{"compound": "glassy Ga2O3", "system": "O atom (bonded to 3 Ga; to 4 Ga without the defect; 2.61 Å from the defect) at interstitial H (charge -1; as H on metal; nearest metals Ga at 1.5 Å, Ga at 2.5 Å, Ga at 2.8 Å, Ga at 3.0 Å and Ga at 3.2 Å)", "method": "HSE06 on r2SCAN geometries", "remark": "such values missed their lab check; a learned potential made the glass; usually not the lowest form at this charge; includes a lasting rearrangement of the glass", "¹⁷O quadrupolar coupling constant C_Q [MHz]": 5.30}
{"compound": "gas-phase reaction In(CF3)Cl2 → InCl2 + CF3", "method": "a collision-limit estimate on PBE0-D3(BJ)", "remark": "not checked against measurements", "log₁₀ of the upper-bound high-pressure-limit rate coefficient in s⁻¹ at 200 °C": -4.6, "log₁₀ of the upper-bound high-pressure-limit rate coefficient in s⁻¹ at 300 °C": -0.5, "log₁₀ of the upper-bound high-pressure-limit rate coefficient in s⁻¹ at 400 °C": 2.3}
{"compound": "Ta", "space_group": "Im-3m, no. 229", "system": "Pd solute substituting for Ta at the 71° mixed dislocation with Burgers vector 1/2⟨111⟩, 1/2⟨111⟩(110) slip system, dislocation line along ⟨111⟩, one defect every 8.5 Å along the dislocation", "method": "PBEsol", "nearest-neighbor distance of Pd in the bulk [Å]": 2.84, "q_Löwdin(Pd), bulk [e]": 0.38}
{"compound": "amorphous InGaO_x (In/Ga = 2/1)", "system": "O atom (bonded to 3 In and 1 Ga; 3.73 Å from the defect) at interstitial H (charge +1; as a hydroxyl; nearest metals In at 2.5 Å, In at 2.7 Å, Ga at 2.7 Å, In at 2.7 Å and In at 2.9 Å)", "method": "HSE06 on r2SCAN geometries", "remark": "such values missed their lab check; a learned potential made the glass", "¹⁷O quadrupolar coupling constant C_Q [MHz]": 2.84}
{"compound": "gas-phase ligand exchange Ni(dmap)2 + AlH3 → NiH(dmap) + AlH2(dmap)", "system": "dmap: 1-dimethylamino-2-propoxide", "method": "PW6B95-D3(BJ)//ωB97X-D3(BJ)", "remark": "not checked against measurements; the saddle lies below the separated products; spin-contaminated", "activation enthalpy ΔH‡ at 298 K for the singlet pathway from isolated reactants [kJ mol⁻¹]": -160.1}
{"compound": "4H-SiC", "system": "magnesium substitutional on silicon next to a sulfur substitutional on carbon, 4H polytype, charge +1, spin 1/2, on the quasi-cubic site of C and the quasi-cubic site of Si, about C1 symmetry, nucleus: Mg with 4 C at 2.02 to 2.57 Å and 1 S at 2.36 Å, part of the defect, 2.1 Å from the atom with the most spin", "method": "r2SCAN on HSE06 geometries", "CQ(²⁵Mg) [MHz]": -19.1, "N↑ − N↓ in the atom's Voronoi cell [electrons]": 0.048}
{"compound": "polar orthorhombic (Pca21) ZrO2 with Ce on 12.5% of the cation sites", "system": "epitaxial constraint: polar phase (001), biaxial strain 0%, orientation of lowest energy for this phase, 1 SQS, Zr28Ce4O64", "method": "LDA", "remark": "not checked against measurements", "min(apc, bpc, cpc) [Å]": 5.068, "pseudocubic lattice parameter bpc, with apc ≤ bpc ≤ cpc [Å]": 5.092, "longest pseudocubic lattice constant [Å]": 5.243}
{"compound": "wurtzite ZnO", "space_group": "P63mc, no. 186", "system": "silver substitutional on zinc next to a lithium substitutional on zinc, charge -1, spin 1/2, about Cs symmetry, nucleus: O with 3 Zn at 1.93 to 1.97 Å and 1 Ag at 2.09 Å, 2.09 Å from the atom with the most spin", "method": "PBEsol on HSE06 geometries", "¹⁷O isotropic hyperfine coupling constant [MHz]": -8.35, "¹⁷O dipolar hyperfine coupling T (A∥ = a_iso + 2T) [MHz]": -18.0, "e²qQ/h for ¹⁷O [MHz]": -1.15, "N↑ − N↓ in the atom's Voronoi cell [electrons]": 0.111}